DFT results

- Sr4GaSi3 (space group Pmm2), (001) surface: r2SCAN surface energy 0.41 J/m²
- intermetallic Ta3Ni7 (space group P-1), (101)-oriented surface, NM calculation: r²SCAN+rVV10 surface energy 3.20 J/m²
- Hg2Zn2TeSe3 (space group C2), (10-1)-oriented surface: r²SCAN+rVV10 surface energy 0.42 J/m²
- Heusler Ni2MnSb (space group Fm-3m), (211)-oriented surface: PBEsol (remark: perhaps lowered by a distortion) surface energy 1.34 J/m²
- intermetallic ScNi4In (space group F-43m), (110)-oriented surface, NM calculation: r²SCAN+rVV10 surface energy 2.21 J/m²
- Mg2Ir6B (magnesium iridium boride) (space group Fm-3m), (110)-oriented surface: r2SCAN surface energy 2.23 J/m²
- eta-Mn3N2 (space group I4/mmm), (001)-oriented surface: r2SCAN surface energy 1.21 J/m²
- TmPdZn (space group P-62m), (20-21) surface: r2SCAN surface energy 1.30 J/m²